At the r2SCAN level, tetragonal Fe-Tc-Tl compound Fe2TcTl in I4/mmm shows a shear modulus of 60 GPa and a Young's modulus of 156 GPa.
At the r2SCAN+rVV10 level, tetragonal mercury zinc telluride HgZnTe2 in I-42d shows a formation energy of -0.35 eV/atom.